First-principles data

Task: estimate the r2SCAN on HSE06 geometries result for Ti at the Hf position complexed with a vacancy on the O sublattice in hafnia [Pca2$_1$] (charge -2, spin 1, on the O site with 4 Hf at a mean 2.18 Å, about C1 symmetry, nucleus: Hf with 6 O at 2.06 to 2.32 Å, 3.32 Å from the atom with the most spin) (remark: the electron may be partly the host's own).
Answer: atomic spin population (Voronoi partitioning) 0.041 electrons

Q: What does r2SCAN on HSE06 geometries give for Bi at a substitutional site complexed with a monovacancy in silicon (charge 0, spin 1/2, about Cs symmetry, nucleus: Si with 4 Si at 2.36 Å, 6.66 Å from the atom with the most spin) (remark: the ground state is unsure; may be spin-contaminated)?
A: The atomic spin population (Voronoi partitioning) is -0.031 electrons.

Task: estimate the r2SCAN on HSE06 geometries result for La at the Hf position complexed with Ta at the Hf position in ordered Hf$_{0.5}$Zr$_{0.5}$O$_2$ [Pc] (polar orthorhombic phase, Hf and Zr in alternate (001) planes, charge -1, spin 1/2, about C1 symmetry, nucleus: Zr with 7 O at 2.04 to 2.26 Å, 3.45 Å from the atom with the most spin).
Answer: atomic spin population (Voronoi partitioning) 0.017 electrons

Task: estimate the DD-PBE0 on HSE06 geometries result for F at the C position complexed with Mg at the Si position in 4H-silicon carbide (4H polytype, charge 0, spin 1/2, on the hexagonal site of C and the quasi-cubic site of Si, about C1 symmetry, nucleus: Si with 4 C at 1.87 to 1.90 Å, 3.11 Å from the atom with the most spin) (remark: this charge is never the stable one).
Answer: atomic spin population (Voronoi partitioning) 0.009 electrons

Q: What does DD-PBE0 on HSE06 geometries give for Co at the La position in A-type lanthana (charge +3, spin 5/2, about Cs symmetry, nucleus: La with 7 O at 2.32 to 2.75 Å, 3.4 Å from the atom with the most spin, mean of 2 alike) (remark: a lower, rearranged state exists)?
A: The atomic spin population (Voronoi partitioning) is 0.000 electrons.

Q: What does DD-PBE0 on HSE06 geometries give for Si on Hf's site next to Si on Hf's site in HfSiO4 [I41/amd] (charge +2, spin 1, about C1 symmetry, nucleus: Si with 4 O at 1.60 to 1.71 Å, part of the defect, 7.06 Å from the atom with the most spin)?
A: The atomic spin population (Voronoi partitioning) is 0.000 electrons.

Task: estimate the DD-PBE0 on HSE06 geometries result for Au at the Sn position in tetragonal rutile tin dioxide (charge 0, spin 1/2, about C2h symmetry, nucleus: Au with 6 O at 2.01 to 2.20 Å, part of the defect and with the most spin).
Answer: atomic spin population (Voronoi partitioning) 0.418 electrons

Task: estimate the PBEsol on HSE06 geometries result for Al at the Zr position complexed with Si at the Zr position in monoclinic zirconium dioxide [P2$_1$/c] (charge 0, spin 1/2, about C1 symmetry, nucleus: Si with 4 O at 1.64 to 1.66 Å, part of the defect, 2.89 Å from the atom with the most spin) (remark: a lower, rearranged state exists).
Answer: atomic spin population (Voronoi partitioning) -0.003 electrons

Q: What does DD-PBE0 on HSE06 geometries give for Hg at the Al position in sapphire (aluminum oxide) (charge 0, spin 1/2, about C1 symmetry, nucleus: Hg with 6 O at 2.05 to 2.31 Å, part of the defect, 2.2 Å from the atom with the most spin)?
A: The atomic spin population (Voronoi partitioning) is 0.251 electrons.

Task: estimate the PBEsol on HSE06 geometries result for Pd at the Si position in beta-silicon nitride (charge +1, spin 1/2, about Cs symmetry, nucleus: Si with 4 N at 1.71 to 1.75 Å, 3.13 Å from the atom with the most spin).
Answer: atomic spin population (Voronoi partitioning) 0.004 electrons

Task: estimate the r2SCAN on HSE06 geometries result for Au at a substitutional site in germanium (at the measured lattice, charge -2, spin 1/2, about Cs symmetry, nucleus: Ge with 3 Ge at 2.41 to 2.46 Å and 1 Au at 2.42 Å, 3.89 Å from the atom with the most spin, mean of 2 alike) (remark: sensitive to the k-mesh).
Answer: atomic spin population (Voronoi partitioning) 0.047 electrons

Q: What does HSE06 give for Ti at the Al position complexed with Y at the Al position in aluminum nitride (charge -1, spin 1, about Cs symmetry, nucleus: Ti with 5 N at 2.04 to 2.69 Å, part of the defect and with the most spin)?
A: The atomic spin population (Voronoi partitioning) is 1.510 electrons, the s-orbital spin population in the atom's PAW sphere is 0.011 electrons, the p contribution to the site's PAW-sphere spin magnetisation is 0.011 electrons and the N$_d$↑ − N$_d$↓ in the atom's PAW sphere is 1.375 electrons.

Task: estimate the r2SCAN on HSE06 geometries result for C at the As position complexed with a vacancy on the As sublattice in gallium arsenide (charge +1, spin 1/2, about Cs symmetry, nucleus: Ga with 3 As at 2.41 Å, 4.27 Å from the atom with the most spin, mean of 2 alike) (remark: this charge is never the stable one).
Answer: atomic spin population (Voronoi partitioning) 0.121 electrons